At the HSE06 with spin-orbit coupling where it matters, averaged at 300 K, over all directions level, Tl2SrTe2 in P-3m1 shows an average hole effective mass (HSE06) of 0.35 m_0.

According to HSE06 with spin-orbit coupling where it matters, averaged at 300 K, over all directions, MoIn<sub>2</sub>N<sub>4</sub> in Fd-3m has an average hole effective mass (HSE06) of 0.69 m_0.

According to HSE06 with spin-orbit coupling where it matters, averaged at 300 K, over all directions, Ba2Mg3CdAs4 in C222 (carriers: both) has an average hole effective mass (HSE06) of 0.39 m_0.

At the HSE06 with spin-orbit coupling where it matters, averaged at 300 K, over all directions level, Fe<sub>4</sub>PbSr<sub>4</sub>Ba<sub>2</sub>O<sub>10</sub>Br<sub>6</sub> in P-4m2 (carriers: holes) (remark: without spin-orbit coupling) shows an average hole effective mass (HSE06) of 0.39 m_0.

According to HSE06 with spin-orbit coupling where it matters, averaged at 300 K, over all directions, TiLi<sub>2</sub>O<sub>2</sub> in P6<sub>3</sub>/mmc has an average hole effective mass (HSE06) of 1.29 m_0.

According to HSE06 with spin-orbit coupling where it matters, averaged at 300 K, over all directions, Be<sub>2</sub>N<sub>3</sub>H<sub>3</sub>B<sub>2</sub>F<sub>4</sub> in P1 (carriers: holes) has an average hole effective mass (HSE06) of 0.95 m_0.

According to HSE06 with spin-orbit coupling where it matters, averaged at 300 K, over all directions, SnBaO<sub>2</sub> in P2<sub>1</sub>/c has an average hole effective mass (HSE06) of 0.84 m_0.

According to HSE06 with spin-orbit coupling where it matters, averaged at 300 K, over all directions, Ga<sub>3</sub>CaN<sub>3</sub> in R3m has an average hole effective mass (HSE06) of 0.50 m_0.

At the HSE06 with spin-orbit coupling where it matters, averaged at 300 K level, Sn<sub>2</sub>TlBr<sub>5</sub> in I4/mcm (carriers: holes) shows an average hole effective mass (HSE06) of 2.04 m_0.

According to HSE06 with spin-orbit coupling where it matters, averaged at 300 K, Tl6Ge2O7 in P-3 has an average hole effective mass (HSE06) of 1.14 m_0.

According to HSE06 with spin-orbit coupling where it matters, averaged at 300 K, over all directions, GaSiAsSe in R3m has an average hole effective mass (HSE06) of 0.34 m_0.

At the HSE06 with spin-orbit coupling where it matters, averaged at 300 K, over all directions level, 3R beta-In<sub>2</sub>Se<sub>3</sub> (carriers: both) shows an average hole effective mass (HSE06) of 0.58 m_0.